Simulation summary

Calculations on a neutral Hf vacancy defect (site 2 of 2) in ordered HfGe0.5Si0.5O4 in I-4 (24-atom supercell, elemental reference states) with PET-OMat-S (machine-learned potential) yield an E_f of 16.39 eV.

Calculations on a (11-20) film of LiInS2 (about 8 Å thick (on the ordered crystal's own axes)) with HSE06@PBE yield a calculated band gap Eg of 3.49 eV.

Calculations on neutral Al on the Se site in a sheet of ordered AlSe0.5S0.5 (36-atom supercell, elemental reference states) with PBE+D3(BJ) (remark: doubtful: it includes the strain energy of another functional's geometry) yield an E_f of 4.03 eV.

Calculations on ZrSn3Se8 in P-3m1 with PBE+D3(BJ) yield a V/N of 25.2 A^3/atom.